First-principles data

## Sn$_2$GeCSi$_8$ (Cm, No. 8)
LDA results
remark: doubtful: it includes the strain energy of another functional's geometry
energy of mixing from SnGeSi4 and SnCSi4 in the Cm structure: 30.40 meV/atom